Simulation summary

When PbAs2O2Te2 in R-3m is calculated with r²SCAN+rVV10 (remark: without LO-TO splitting), the highest phonon wavenumber at q = 0 (without LO–TO splitting) is 347 cm-1. When tetragonal perovskite barium titanium oxide (+2.4% isotropic strain within the (100) plane) is calculated with rigid-ion Morse (force field) (remark: doubtful), the lowest q = 0 optical phonon frequency ν_opt (minus sign if imaginary) is 184.2 cm-1. When LaPd₂Ga₃ in P6/mmm (+1.2% isotropic strain within the (101̄0) plane) is calculated with LAK, the density of electronic states g(E) within roughly 0.2 eV on either side of the Fermi level is 0.374 states/eV per atom. When δ-tantalum mononitride is calculated with DFT-PBEsol, the density of electronic states g(E) within roughly 0.2 eV on either side of the Fermi level is 0.411 states/eV per atom.